Calculations on wolframite-type NiWO$_{4}$ (+1.5% biaxial strain in the (001) plane) with PW91 yield a m$_{e}$* of 1.07 m_0.